Simulation summary

Within PBEsol, the band of the N-H stretch of NH bonded to Al and Hf (one mode per cell) at the reacting site after the step N-H* + Hf(NMe2)4 → N-Hf(NMe2)3* + HNMe2 on AlN(10-10), with one NH2 on each top Al and one H on each top N (0.9 nm² cell) (remark: not checked against measurements; the product may have lower forms) is found to have an infrared intensity (per cell, field normal to the surface) of 0.4 km/mol. The etch step (*Si)2SiF2 + H2O(g) → (*Si)SiF2(OH) + *SiH (H2O breaking the Si-Si back bond; once the site has reacted with 1 HF) on Si(111) with a full layer of H, one on each top Si atom (1.15 nm² cell) was studied in r²SCAN+rVV10 (remark: not checked against measurements), where its adsorption energy before reaction (negative if bound) equals -0.23 eV and its reaction energy (from the separated reactants to the product) equals -0.79 eV. a wurtzite Al₀.₇₅Sc₀.₂₅N(0001) thin-film capacitor with its top and bottom Ni(111) electrodes shorted together (8 cation planes thick, ordered alloy with zigzag chains of the rarer cation, fcc Ni strained to fit the film, abrupt single-domain model) was studied in LDA on r²SCAN+rVV10 geometries (remark: not checked against measurements), where its out-of-plane electric field in the film (negative if it opposes the polarization) equals 1.5 MV/cm. the gas-phase dissociative electron attachment e⁻ + W(CO)4(CNMe) → W(CO)4⁻ + CNMe (CNMe: methyl isocyanide) was studied in PBE0-D3(BJ)//ωB97X-D3(BJ) (remark: not checked against measurements), where its thermochemical threshold energy at 0 K equals 0.22 eV. The reaction O-[C4H12NSi]* + Ru(EtCp)2 → O-Ru(EtCp)* + [C4H12NSi]EtCp (Ru(EtCp)2 = bis(ethylcyclopentadienyl)ruthenium) at a full inhibitor layer of bis(dimethylamino)dimethylsilane (bound by SiMe2(NMe2)2 + H* → SiC4H12N* + C2H7N; 2.1 per nm²) on a-SiO₂ with a surface OH coverage of 4.1 per nm² (1.45 nm² cell) was studied in HSE06-D3(BJ)//r²SCAN+rVV10 (remark: not checked against measurements; from a constrained structure, not a true saddle; one patch of a glass that a learned potential made; the slab has a lower form), where its transition-state energy (relative to the separated reactants) equals 3.63 eV and its activation barrier (from the adsorbed state) equals 4.48 eV. An O atom (bonded to 3 Al at 1.73 to 1.82 Å; 4.6 Å from the defect's centre; 4.2 Å into the amorphous Al2O3 from the interface) at an O vacancy (charge 0; 3.3 Å into the amorphous Al2O3 from the interface) in a stack of Al2O3 on cation-terminated In0.5Ga0.5As(001) was studied in PBEsol ΔSCF on HSE06 geometries (remark: atoms' shifts narrowly missed their lab check; one small model of the interface; the alloy is an ordered stand-in), where its core-level O 1s binding-energy shift (relative to the mean line inside the amorphous Al2O3 without the defect) equals -0.07 eV, its initial-state part of the O 1s shift (relative to the mean line inside the amorphous Al2O3 without the defect) equals -0.11 eV and its final-state (screening) part of the O 1s shift (relative to the mean line inside the amorphous Al2O3 without the defect) equals 0.04 eV. Within r2SCAN, an O atom (bonded to 4 In; 3.47 Å from the defect) at an O vacancy (charge 0; the missing O was bonded to 2 In and 2 Ga; nearest metals Ga at 1.8 Å, In at 1.9 Å, Ga at 2.2 Å, In at 2.7 Å and Ga at 3.3 Å) in amorphous In-Ga oxide (In:Ga = 3:1) (remark: such values missed their lab check; a learned potential made the glass; it may ionize in a larger cell; the sign means little, as η is near 1) is found to have a quadrupole coupling C_Q of ¹⁷O of 1.25 MHz and a field-gradient asymmetry η of 0.92. A Zn atom (bonded to 5 O; 3.12 Å from the defect) at an O vacancy holding two H (charge 0; as two H on metals; the missing O was bonded to 1 In and 3 Zn; nearest metals Zn at 1.9 Å, Zn at 2.1 Å, Zn at 2.2 Å, In at 2.3 Å and Zn at 3.0 Å) in a-In-Zn-O (cation ratio In:Zn = 1:3) was studied in r2SCAN (remark: not checked against measurements; a learned potential made the glass; with the core hole its sign may differ), where its initial-state Zn 1s binding-energy shift (relative to its element's mean in the defect-free film) equals 0.26 eV and its initial-state Zn 1s binding-energy shift (relative to the same atom without the defect) equals -0.01 eV. an isolated pair of neutral Cu and As atoms (lowest electronic state found, classical scattering by the repulsive part of the potential, by centre-of-mass energy) was studied in scalar-relativistic ωB97M-V (remark: not checked against measurements), where its momentum-transfer cross section (at 100 eV) equals 3.60 Å², its momentum-transfer cross section (at 300 eV) equals 2.31 Å², its momentum-transfer cross section (at 1000 eV) equals 1.27 Å² and its momentum-transfer cross section (at 3000 eV) equals 0.646 Å². The point defect Pt(In) in cubic InAs [F4̄3m, #216] was studied in DD-RSH-CAM (remark: this method missed its lab check on levels), where its zero phonon line (hole capture at charge 0) equals 0.28 eV, its relaxation energy (hole capture at charge 0) equals 0.15 eV, its mean phonon energy (hole capture at charge 0) equals 17 meV, its lower bound on the Huang Rhys factor (hole capture at charge 0) equals 8.8 and its classical barrier to nonradiative capture (hole capture at charge 0) equals 0.03 eV. Within RPBE, a 3-atom Ag cluster on bare NiSi(010), in the setting Pnma, whose b is the shortest axis (lowest form found, including any reaction with the surface) (remark: the same calculation in r2SCAN+rVV10 missed its lab check; it reacts with the surface, and a lower structure may well be missing; the thin slab distorts; the surface is metastable, as it has a lower form) is found to have a binding energy per atom against isolated adatoms (positive if bound) of 0.01 eV, an energy per atom relative to the bulk metal of -0.17 eV and a binding energy per atom against free atoms (positive if bound) of 2.19 eV. adsorbed RuO₄ on fluorinated monoclinic-phase HfO₂(001) with a bridging F density of 7.6 nm⁻² (coverage 0.95 per nm², intact) was studied in RPBE-D3//r²SCAN+rVV10 (remark: not checked against measurements; one of several forms of this termination; the surface is metastable, as it has a lower form), where its adsorption energy (negative if bound) equals -0.61 eV.